Simulation summary

MoAg [Cmmm]
functional: DFT-LDA
volume per atom: 15.3 A^3/atom